DFT results

According to DFT-r2SCAN, Sc6SbO12 (space group R-3, no. 148) has a ρ of 4.48 g cm⁻³.
At the r2SCAN+U level, the strontium iron platinum oxide Sr2FePtO6 (space group P21/c, no. 14) shows a ρ of 7.10 g cm⁻³.
According to DFT-r2SCAN, PdPt2Al2 intermetallic (space group P4/mbm, no. 127) (remark: elastically unstable) has a ρ of 12.2 g cm⁻³.
According to DFT-r2SCAN, the calcium tin sulfide CaSn2S3 (space group I4/mmm, no. 139) has a ρ of 4.27 g cm⁻³.